TaWNi₁₂Ga₂ [I4/mmm] / OFR2 (remark: doubtful: it includes the strain energy of another functional's geometry) / formation energy referenced to the P4/mmm phases of WNi₆Ga and TaNi₆Ga: -3.239 meV per atom